{"formula": "ZrRhAs", "sg": "F-43m, no. 216", "xc": "WC", "electron band mass [m_e]": 0.31}
{"formula": "CsRbK2Ca4Sb4", "sg": "I4mm", "xc": "AK13", "remark": "doubtful", "electron band mass [m_e]": 2.38}
{"formula": "Pt4Ag2Se3S3", "sg": "P3m1", "xc": "DFT-r2SCAN", "remark": "doubtful", "electron band mass [m_e]": 0.20}
{"formula": "CsPbSe₃", "sg": "P-1, no. 2", "xc": "MGGAC", "remark": "doubtful", "electron band mass [m_e]": 0.54}
{"formula": "LaScTa2O8", "sg": "P2", "xc": "DFT-PBEsol", "electron band mass [m_e]": 2.36}
{"formula": "AgIn₂PSe₂", "sg": "I-4m2, no. 119", "xc": "MS1", "remark": "doubtful: the gap is so narrow that the bands may be inverted", "electron band mass [m_e]": 0.04}
{"formula": "WMoS2Se2", "sg": "P2/m", "xc": "MS1", "remark": "doubtful", "electron band mass [m_e]": 0.68}
{"formula": "Ca₂HfThBr₁₂", "sg": "Pmm2, no. 25", "xc": "r2SCAN+D3(BJ)", "electron band mass [m_e]": 1.35}
{"formula": "MgCdZn₃Te₅", "sg": "Cm, no. 8", "xc": "WC", "electron band mass [m_e]": 0.09}
{"formula": "Mg₂Hg₄Se₅S", "sg": "P1, no. 1", "xc": "DFT-r2SCAN", "electron band mass [m_e]": 0.06}
{"formula": "AlPTe₂Se₂", "sg": "P1, no. 1", "xc": "DFT (LDA)", "remark": "doubtful: it relaxed to a cell whose proportions differ from the given one's by over 8%", "electron band mass [m_e]": 0.54}
{"formula": "KBiSeTe", "sg": "R3m, no. 160", "xc": "DFT-PBEsol", "electron band mass [m_e]": 0.15}
{"formula": "Mg₂CdHg₅S₈", "sg": "I-42m, no. 121", "xc": "LAK", "electron band mass [m_e]": 0.14}
{"formula": "RbAuS₂", "sg": "P4/mbm, no. 127", "xc": "optB88-vdW", "electron band mass [m_e]": 0.66}
{"formula": "Al3GaSi2O10", "sg": "Cm", "xc": "DFT-PBEsol", "electron band mass [m_e]": 0.44}
{"formula": "Zr₃S₂Se₄", "sg": "R3, no. 146", "xc": "SOGGA11", "electron band mass [m_e]": 0.55}
{"formula": "BaSr₂CaZr₂Ti₂O₁₂", "sg": "R3m, no. 160", "xc": "DFT-r2SCAN", "electron band mass [m_e]": 0.99}
{"formula": "Cs8K2Cu2O4TeS", "sg": "I4/mmm", "xc": "DFT-PBEsol", "electron band mass [m_e]": 0.45}
{"formula": "Ga4SeS3", "sg": "C2/m", "case": "sheet, 2 layers", "xc": "r2SCAN+D3(BJ)", "electron band mass [m_e]": 0.24}
{"formula": "ZrTeS4", "sg": "C2/m", "case": "sheet, 1 layer", "xc": "rVV10", "remark": "doubtful", "electron band mass [m_e]": 0.23}
{"formula": "BaCaSnP2", "sg": "Cmc21", "xc": "DFT-r2SCAN", "remark": "doubtful", "electron band mass [m_e]": 0.34}
{"formula": "ZrSn₄S₁₀", "sg": "C2/m, no. 12", "xc": "HSE06+D3(BJ)", "remark": "doubtful", "electron band mass [m_e]": 1.29}
{"formula": "SrCaRuH₆", "sg": "F-43m, no. 216", "xc": "DFT-r2SCAN", "electron band mass [m_e]": 0.70}
{"formula": "Sn2PtS4Se2", "sg": "Cm", "xc": "r2SCAN+D3(BJ)", "electron band mass [m_e]": 0.77}